r²SCAN with half a core hole predicts that an O atom (of a hydroxyl; neighbours Ga at 2.15 Å (which has 5 O), In at 2.16 Å (5 O), In at 2.35 Å (6 O); H at 0.979 Å; 0.98 Å from the defect) at interstitial H (charge +1; as a hydroxyl; nearest metals Ga at 2.5 Å, In at 2.6 Å, In at 2.9 Å, Ga at 3.1 Å and Ga at 3.2 Å) in amorphous In-Ga oxide (In:Ga = 1:1) (1 eV broadening, energy scale calibrated to ZnO's measured peak) (remark: such values missed their lab check; a learned potential made the glass) has a photon energy at which the O K-edge absorption cross section first reaches 0.25 Mb of 533.56 eV, an O K-edge XAS centroid (528–548 eV) of 539.87 eV, an O K-edge NEXAFS peak position (1st of 3) of 535.1 eV, an energy of the 2nd of 3 maxima in the oxygen K-edge X-ray absorption spectrum of 537.5 eV and a photon energy at the 3rd of 3 O K-edge absorption maxima of 540.1 eV.